We ran HSE06@PBE on As1 Cl1 La1 Rb1 (R3m, no. 160) ((0001)-plane biaxial strain: +1%, cell clamped out of plane) and found that its calculated band gap is 2.7 eV.
We ran DFT (LDA) on Al1 F4 Li1 (R-3m, no. 166) and found that its calculated band gap is 6.2 eV.
When β-Si3N4 is calculated with DFT (LDA), the calculated band gap is 4.0 eV. In the lab, Si3N4 (amorphous) shows a band gap of 5.0 eV (298 K).
When Al1 Ga2 In1 O6 (Cm, no. 8) is calculated with DFT-PBEsol, the calculated band gap is 1.6 eV.
When Al1 O6 Sc2 Y1 (P4/mmm, no. 123) is calculated with DFT-PBEsol, the calculated band gap is 0.0 eV.
When As1 B3 Sb2 (Imm2, no. 44) is calculated with PBEsol+D3(BJ), the calculated band gap is 0.6 eV.
We ran RPBE+SOC on Ge1 I1 Sc1 Se2 (I-4m2, no. 119) and found that its calculated band gap is 0.8 eV.
When Mg1 O6 Zn5 (P3m1, no. 156) ((0001) biaxial strain, ε = +2%) is calculated with PBE0@PBE, the calculated band gap is 3.4 eV.
We ran DFT-PBEsol on C1 Si1 Ta1 W1 (R3m, no. 160) (in the unit cell of TaNbCSi) and found that its calculated band gap is 0.0 eV.
We ran HSE06@PBE on Al5 B1 N5 P1 (P3m1, no. 156) (uniaxial strain ε = +0.8% along [0001]) and found that its calculated band gap is 2.3 eV.
We ran HSE06@PBE on Al2 As1 Ga2 P3 (Cm, no. 8) (uniaxial strain ε = +1% along [001]) and found that its calculated band gap is 1.9 eV.
We ran HSE06@PBE on BaSrHfSnO6 (F-43m) (-0.75% uniaxial strain along [110]) and found that its calculated band gap is 6.0 eV.